Computed values

At the DFT (r2SCAN) level, YAu2Si [Cmcm] shows an E_form of -0.71 eV/atom.
According to DFT (r2SCAN), GaNbF6 [R-3] has an E_form of -2.94 eV/atom.
According to DFT (r2SCAN), double perovskite Sr2ZnMoO6 [I4/m] has an E_form of -2.59 eV/atom.
At the DFT (r2SCAN) level, L21 ScNi2In shows an E_form of -0.46 eV/atom.
At the DFT (r2SCAN) level, V5C2 [C2/c] shows an E_form of -0.45 eV/atom.
At the r²SCAN+rVV10 level, MAB phase manganese aluminum boride shows an E_form of -0.41 eV/atom.
At the DFT (r2SCAN) level, rock-salt yttrium monoxide shows an E_form of -2.99 eV/atom.
At the DFT (r2SCAN) level, Mg3Co2Ga7 [C2/c] shows an E_form of -0.20 eV/atom.
According to DFT (r2SCAN), LaPtGe2 [Cmcm] has an E_form of -1.01 eV/atom.
At the DFT (r2SCAN) level, Hf5Si3 [P63/mcm] shows an E_form of -0.79 eV/atom. Measurements on Hf5Si3 (P63/mcm) find a formation enthalpy of -559 kJ/mol (298 K).
According to DFT (r2SCAN), Nb2V [I4/mmm] has an E_form of 0.03 eV/atom.
According to DFT (r2SCAN), hexagonal zirconium monoxide [P-62m] has an E_form of -2.90 eV/atom.